Calculated properties

Compound; Symmetry; System; experiment; Theory; Remark; Result
strontium copper arsenide SrCuAs; P-6m2; -; -; PET-MAD-S 1.6 (machine-learned potential); -; "Hill-averaged shear modulus GH 39.19 GPa; Young's modulus (Voigt–Reuss–Hill average) 96.05 GPa; elastic stiffness c11 131.0 GPa; elastic stiffness c12 32.85 GPa; elastic stiffness c13 27.08 GPa; elastic stiffness c33 95.40 GPa"
Sc3Ag3InSe8; R-3m; neutral Sc interstitial, 30-atom cell; -; SCAN+rVV10; -; average DOS within approximately ±0.4 eV of the Fermi level 0.144 states/eV per atom
La3InSn3; C2/m; -; -; r2SCAN; -; "unit-cell parameter a 12.14 angstrom; length of lattice vector b 4.747 angstrom; c lattice constant 15.67 angstrom; D_calc 6.836 g/cm3; ⟨dNN⟩ 3.139 angstrom; interaxial angle β in the conventional cell 107.3 deg"
CaIrP; I41md; (110) surface, 11.7 Å film; -; HSE06; -; vacuum work function 3.7 eV
calcium palladium gallium germanide CaPdGa2Ge; I4mm; (100) slab, 8.2 Å film; -; PBEsol; -; surface energy σ 1.0 J/m^2
W2V2S5Se3; P3m1; -; -; rVV10; -; "unit-cell parameter a 3.268 angstrom; c lattice constant 25.07 angstrom"
lead cadmium telluride Pb3CdTe4; R-3m; (11-20) slab, 9.0 Å film; -; r2SCAN; -; "⟨dNN⟩ 2.974 angstrom; slab thickness d between the centres of the outermost atoms 7.537 angstrom; shortest interatomic distance 2.834 angstrom"
La3InGa intermetallic; Fmmm; -; -; HSE03; -; calculated band gap 0.0 eV
HgTe; F-43m; Rh substituting for Hg, 1 in 16; undoped HgTe (F-43m): band gap = 0.0 eV (300 K); HSE06; doubtful; "calculated maximum gap around the Fermi energy 0.217 eV; calculated electronic gap between occupied and empty levels 0.217 eV; total spin moment per cell 1 μ_B; largest single-site spin moment (m_max) 0.495 μ_B"
Ni2Sn3 intermetallic; -; slab cut parallel to the (0001) plane, about 12 Å thick; -; MGGAC; -; vacuum work function 4.2 eV
Cd2ZnSe3; Cmc21; (110) surface, 8.2 Å film; -; GAM; doubtful: it includes the strain energy of another functional's geometry; surface energy σ 0.2 J/m^2
CoIrPt4Al8 intermetallic; C2/m; -; -; PBEsol; -; volume per atom 15 Å³ per atom
Sc2As; P4/nmm; (001) surface, 22.3 Å film; -; TASK; -; average DOS within approximately ±0.2 eV of the Fermi level 0.808 states/eV per atom
Cs2LiAlCl6; P-3m1; -; -; PBEsol; -; "elastic stiffness c13 2.42 GPa; elastic stiffness c33 40.60 GPa; elastic stiffness c44 3.50 GPa; Poisson's ratio from the Hill-averaged bulk and shear moduli 0.277"
Na2FeGeS4; I-4; neutral Na interstitial (Na_i), 32-atom cell; -; mBEEF; -; "total spin moment per cell 15 μ_B; largest single-site spin moment (m_max) 3.387 μ_B"
yttrium carbide YC; C2/m; (010) slab, 3.5 Å film; -; HSE06; -; vacuum work function 2.6 eV